First-principles data

compound, symmetry, theory, B0 [GPa]
FeAsO₄, No. 2, r2SCAN+U+rVV10, 39